First-principles data

Crystal, Space group, Case, Theory, Remark, Result
ScPdSn2, P4/nmm, using the GdPdSn2 cell parameters, optPBE-vdW, -, DOS within ~0.2 eV of E_F 0.597 states/eV per atom
TaCoPtAl5, Pmm2, on the lattice of TaCoNiAl5, DFT (r2SCAN), -, DOS within ~0.2 eV of E_F 0.353 states/eV per atom; isotropic shear modulus μ (Hill approximation) 99.38 GPa; Young's modulus (Voigt–Reuss–Hill average) 253.8 GPa; Poisson's ratio (Hill) 0.277; longitudinal wave speed c_L in a polycrystal 6.129 km/s; transverse sound velocity v_t of the polycrystalline aggregate 3.405 km/s
TiNbNi2Cu2, P-3m1, using the TiNbNi2Zn2 cell parameters, DFT (LDA), -, DOS within ~0.2 eV of E_F 0.972 states/eV per atom
Ca3Ag2Sn, P4/mmm, using the Ca3Ag2Ga cell parameters, HISS, -, DOS within ~0.2 eV of E_F 0.384 states/eV per atom
Li3BiSe4, I4/mmm, -, MS2, -, DOS within ~0.2 eV of E_F 0.799 states/eV per atom
AlB2, P6/mmm, on the lattice of MgB2, hybrid DFT (HSE06), -, DOS within ~0.2 eV of E_F 0.123 states/eV per atom
PtAg3, Pm-3m, -, DFT (PBEsol), doubtful, DOS within ~0.2 eV of E_F 0.296 states/eV per atom
CoAg, P21/m, -, DFT (r2SCAN), -, DOS within ~0.2 eV of E_F 0.548 states/eV per atom; avg. Fermi velocity v_F 4.271 10⁵ m/s; spin polarisation near the Fermi level -53.75 %; isotropic shear modulus μ (Hill approximation) 38.47 GPa; Young's modulus (Voigt–Reuss–Hill average) 104.9 GPa; max. atomic spin moment m_s 2.051 μ_B
PdPb, Cmcm, -, WC, -, DOS within ~0.2 eV of E_F 0.517 states/eV per atom; avg. Fermi velocity v_F 8.050 10⁵ m/s
MgPt2Al, P4/mmm, +1% uniaxial strain along [001], hybrid DFT (HSE06), -, DOS within ~0.2 eV of E_F 0.205 states/eV per atom; avg. Fermi velocity v_F 10.01 10⁵ m/s
Rh5Cu4, I4/mmm, using the Rh5Pt4 cell parameters, DFT (PBEsol), -, DOS within ~0.2 eV of E_F 1.593 states/eV per atom; spin polarisation near the Fermi level -3.40 %; max. atomic spin moment m_s 0.616 μ_B
Ir4Ni2Pd3, Immm, -, DFT (LDA), -, DOS within ~0.2 eV of E_F 1.632 states/eV per atom
Mg2Hf2Nb, I4/mmm, -, AM05, -, DOS within ~0.2 eV of E_F 0.726 states/eV per atom
Rh2AuGe, Fm-3m, -, rSCAN, -, DOS within ~0.2 eV of E_F 0.539 states/eV per atom; avg. Fermi velocity v_F 4.021 10⁵ m/s
Sr3BiO6, R-3, +0.5% uniaxial deformation along [0001], DFT (r2SCAN), "doubtful: the average over energy may be far from the value at the Fermi level itself, and can even change the other way", DOS within ~0.2 eV of E_F 1.187 states/eV per atom
Pt3Al, Pm-3m, +2% biaxial strain in the (111) plane, LAK, -, DOS within ~0.2 eV of E_F 0.692 states/eV per atom; avg. Fermi velocity v_F 3.907 10⁵ m/s; energy relative to the unstrained structure 12.11 meV/atom; average in-plane stress (tensile positive) 6.173 GPa